Calculated properties

1. clean (0001)-oriented α-Al$_2$O$_3$ slab, ligand transfer O* + COF2 → O-COF* + F*, which hands F to a top Al atom (originally bonded to 3 O), surface unit cell of 1.37 nm²: RPBE//r2SCAN+rVV10 (remark: not checked against measurements) pre-reaction adsorption energy, negative for a bound state -0.32 eV, product energy with respect to the separated reactants -1.59 eV, ΔE (separated reactants → product, best site) -2.31 eV
2. (2×1)-reconstructed Ge(100) surface with one OH/H pair on every dimer and all OH on the same side of the row, etch step (*Ge)2(*GeH)Ge(OH) + HCl(g) → (*Ge)2GeCl(OH) + *GeH2 (HCl breaking the Ge-Ge dimer bond), at the Ge that loses its 2.51 Å bond, starting from O at 1.80 Å and Ge at 2.44, 2.45, 2.51 Å, 1.28 nm² surface cell: transition-state theory on rev-vdW-DF2//r2SCAN+rVV10 (remark: r2SCAN+rVV10 missed its lab check on barriers; a higher saddle may lie on the way; a lower path may exist) base-10 logarithm of the reaction rate in s⁻¹ per unoccupied site, starting from the gaseous reactant at 1 Torr and 250 °C -4.2, base-10 logarithm of the reaction rate in s⁻¹ per unoccupied site, starting from the gaseous reactant at 1 Torr and 600 °C -1.3
3. beta-silicon nitride in P6$_3$/m, Pd at the Si position ($\mathrm{Pd_{Si}}$), charge +1, spin 1/2, about Cs symmetry, nucleus: Pd with 4 N at 1.83 to 1.98 Å, part of the defect and with the most spin: HSE06 (remark: transition-metal guests' couplings missed their lab check; the orbital term is left out, and may be large) anisotropic hyperfine parameter b for ¹⁰⁵Pd (A∥ = a + 2b) 18.8 MHz
4. gaseous MoO2(iPr-amd), name: (N,N'-diisopropylacetamidinato)dioxomolybdenum: ωB97M-V//ωB97X-D3(BJ) (remark: not checked against measurements) adiabatic electron affinity 1.18 eV